When a boron-on-hafnium substitution in monoclinic HfO2 [P2_1/c, No. 14] (charge -1, C1 symmetry, local vibrational mode: the 3rd highest of 3, mostly of atoms other than the defect's B) is calculated with r2SCAN (remark: its lab check passed, but had no case like this), the change in harmonic wavenumber when the defect's boron-11 atom is replaced by boron-10 is 1.4 1/cm.